First-principles data

C [Fd$\bar{3}$m], substitutional In dopant (In$_{\mathrm{C}}$), charge +1, spin 1, about C3v symmetry, nucleus: C with 3 C at 1.48 to 1.50 Å and 1 In at 1.93 Å, with the most spin, mean of 3 alike
functional: PBEsol on HSE06 geometries
carbon-13 contact hyperfine coupling: 10.5 MHz
axial component b of the carbon-13 hyperfine tensor (A∥ = a + 2b): 16.0 MHz
net spin within the atom's Voronoi cell: 0.268 electrons

4H-SiC [P63mc], Mg on Si's site next to Mg on Si's site, 4H polytype, charge -1, spin 3/2, on the hexagonal site of Si and the quasi-cubic site of Si, about C1 symmetry, nucleus: C with 2 Si at 1.80 Å and 2 Mg at 2.07 to 2.09 Å, with the most spin
functional: PBEsol on HSE06 geometries
carbon-13 contact hyperfine coupling: 12.6 MHz
axial component b of the carbon-13 hyperfine tensor (A∥ = a + 2b): 12.6 MHz
net spin within the atom's Voronoi cell: 0.561 electrons